Simulation summary

transition-state theory on optB88-vdW//r²SCAN+rVV10 (no better than guessing on published processes) predicts that the initial uptake of tricarbonyl(2,3-dimethylbutadiene)ruthenium with no inhibitor on bare Ru(0001) versus amorphous Al2O3 with 7.2 F per nm² (precursor at 10 Pa) (remark: r2SCAN+rVV10 missed its lab check on sticking probabilities; first steps on ideal surfaces, not a film's selectivity; one patch of a glass that a learned potential made; the slab has a lower form; this approach missed its lab check on selectivity; uptake on Ru(0001) may be too high) has a base-10 logarithm of the ratio of the uptake rate on Ru(0001) to that on fluorinated Al$_2$O$_3$ at 250 °C of 7.1 and a base-10 logarithm of the ratio of the uptake rate on Ru(0001) to that on fluorinated Al$_2$O$_3$ at 350 °C of 6.7.